DFT results

LDA predicts that ordered InTe₀.₅S₀.₅ (No. 156) has a formation energy from the elements of -0.40 eV/atom.
r2SCAN predicts that silicon replacing arsenic (Si_{As}) in rocksalt YAs (No. 225) (1 out of 16) has an energy of substitution of 2.72 eV.